First-principles data

[harmonic transition-state theory on rev-vdW-DF2] reaction Ru(C2H5)Cp(CO)2* → Ru(C2H5)(CO)2* + (Cp)* on Ru(10-15) precovered with 8.9 CO per nm², 1.69 nm² surface supercell (remark: this method missed its lab check on clean surfaces' barriers; the barrier may be far too high, as the path may not begin at the reactant's lowest pose; any barrier to entering the layer is left out; DFT didn't follow the whole path; may be too fast, as any rise to the separated fragments isn't counted): log10 of the reactive sticking probability at 300 °C, assuming no blocking by the layer = 0.0
[harmonic transition-state theory on optB88-vdW//rev-vdW-DF2] loss of one O atom from adsorbed HCOOH to the Mo(321) surface, leaving CHOH* and O*, at a bromine precoverage of 6.3 atoms per nm², 1.11 nm² surface supercell (remark: the same calculation in rev-vdW-DF2 missed its lab check on clean surfaces' barriers; any barrier to entering the layer is left out): log10 of the reactive sticking probability at 300 °C, assuming no blocking by the layer = -0.5
[harmonic transition-state theory on RPBE//rev-vdW-DF2] the reaction Rh(CH2CHCH2)(CO)2* → Rh(CH2CHCH2)(CO)* + CO* on Rh(211) precovered with 7.5 CO per nm², 1.07 nm² cell (remark: may be too fast, as any rise to the separated fragments isn't counted): log10 of the reactive sticking probability at 300 °C, assuming no blocking by the layer = -21.6
[harmonic transition-state theory on optB88-vdW//rev-vdW-DF2] the reaction HCHO* → CH2* + O* on Ir(111) precovered with 2.9 PF3 per nm², 1.03 nm² cell (remark: the same calculation in rev-vdW-DF2 missed its lab check on clean surfaces' barriers; any barrier to entering the layer is left out): log10 of the reactive sticking probability at 300 °C, assuming no blocking by the layer = -3.9